Computed values

Compound & System & Method & Remark & Transition-state destabilization relative to the clean surface, both energies referenced to the gas (positive = less stable) [eV] \\
\hline
HCOOH* → COOH* + H* on Ru(0001) precovered with 1.3 dmbd nm⁻² & 1.59 nm² cell, dmbd: 2,3-dimethylbutadiene & r2SCAN+rVV10//rev-vdW-DF2 & the same calculation in rev-vdW-DF2 missed its lab check on clean surfaces' barriers; the clean surface's cell may differ in width & 0.10 \\
reaction H2* → 2 H* on Al-terminated Al3Ti(110) precovered with 3.6 N(CH3)2 per nm² & 1.4 nm² cell & rev-vdW-DF2 & this method missed its lab check on clean surfaces' barriers; DFT didn't follow the whole path; the clean surface's value is doubtful & 0.04 \\
reaction Ir(MeCp)(chd)* → Ir(chd)* + (MeCp)* on Ir(111) precovered with 5.6 CO per nm² & 1.61 nm² cell, chd: 1,3-cyclohexadiene & RPBE//rev-vdW-DF2 & the clean surface's value is doubtful; DFT didn't follow the whole path; it binds differently on the clean surface; the clean surface's cell may differ in width & 0.85 \\
Si$_2$Cl$_6$* → SiCl$_2$SiCl$_3$* + Cl* on the Si-terminated C54 TiSi$_2$(111) surface with 8.8 Cl/nm² preadsorbed & 1.36 nm² cell & rev-vdW-DF2 & this method missed its lab check on clean surfaces' barriers; the layer has a lower arrangement that the search missed; the surface itself rearranges; counts from the reactant's rearranged layer; the search may have missed a lower arrangement of the layer; may include a further rebuilding of the surface; it binds differently on the clean surface & 1.48 \\
reaction AlH3(N(CH3)3)* → AlH3* + N(CH3)3* on Al/Co-terminated CoAl(110) precovered with 3.3 CH2CHCH2 per nm² & 0.91 nm² cell & rev-vdW-DF2 & this method missed its lab check on clean surfaces' barriers; the clean surface was searched harder than the layer; only an estimate, as no saddle converged & 0.37 \\
SiH$_2$Cl$_2$* → SiH$_2$Cl* + Cl* on Co/Si-terminated CoSi(100) with 3.2 Me-amd per nm² & 1.56 nm² cell, Me-amd: N,N'-dimethylacetamidinate & RPBE//rev-vdW-DF2 & the layer has a lower arrangement that the search missed; it binds differently on the clean surface; the clean surface's cell may differ in width & 2.48 \\
the reaction Pt(CH3)3(Cp)* → Pt(CH3)3* + (Cp)* on Si-terminated PtSi(011) (axes b < a < c) precovered with 3.8 N(CH3)2 per nm² & 1.58 nm² cell & optB88-vdW//rev-vdW-DF2 & the same calculation in rev-vdW-DF2 missed its lab check on clean surfaces' barriers; the clean surface's value is doubtful; DFT didn't follow the whole path; it binds differently on the clean surface & 0.74 \\
the reaction Ni(PF3)4* → Ni(PF3)3* + PF3* on Ni/Si-terminated NiSi(111) precovered with 3.9 CH3 per nm² & 1.54 nm² cell & RPBE//rev-vdW-DF2 & the barrier may be too high, as the path starts above the reactants' lowest state; the clean surface was searched harder than the layer & 0.99 \\
the reaction CH3CH(CH3)OH* → CH3C(CH3)OH* + H* on Mo(110) precovered with 1.1 PhMe per nm² & 1.75 nm² cell & optB88-vdW//rev-vdW-DF2 & the same calculation in rev-vdW-DF2 missed its lab check on clean surfaces' barriers; the clean surface's cell may differ in width & 0.08 \\
reaction Al(hfac)* → Al* + hfac* on Al-terminated θ-CuAl2(001) precovered with 8.2 F per nm² & 1.83 nm² cell, hfac: hexafluoroacetylacetonate & RPBE//rev-vdW-DF2 & the barrier may be too high, as the path starts above the reactants' lowest state; the surface itself rearranges; the layer rearranges into a higher form than its reference, and a lower one may exist; may include a further rebuilding of the surface; the clean surface's cell may differ in width; it binds differently on the clean surface & 2.28 \\
reaction Mo((CH3)3CN)2(N(CH3)2)2* → Mo(CH3C(CH2)(CH3)N)((CH3)3CN)(N(CH3)2)2* + H* on Si-terminated tetragonal MoSi2(112) precovered with 19.4 Mo per nm² & 1.65 nm² cell & RPBE//rev-vdW-DF2 & the clean surface was searched harder than the layer; it binds differently on the clean surface & -2.86 \\
SiH$_2$I$_2$* dissociating into SiHI$_2$* and H* on Ru/Si-terminated RuSi (CsCl type) (110) precovered with 6.2 CO per square nanometre & 0.97 nm² cell & optB88-vdW//rev-vdW-DF2 & the same calculation in rev-vdW-DF2 missed its lab check on clean surfaces' barriers; the clean surface's value is doubtful & 1.03 \\